DFT results

When GaN (P63mc) with P on 1.39% of the N sites (6.1×10²⁰ cm⁻³) (periodic array of neutral dopants, at the undoped r2SCAN lattice, site symmetry 3m) is calculated with r2SCAN meta-GGA (remark: not checked against measurements), the average P nearest-neighbor distance is 2.199 angstrom, the minimum nearest-neighbour distance of P is 2.196 angstrom, the longest bond length around P is 2.209 angstrom, the off-site displacement of the phosphorus atom is 0.02 angstrom and the average nearest-neighbor distance of the replaced atom in the undoped crystal is 1.948 angstrom.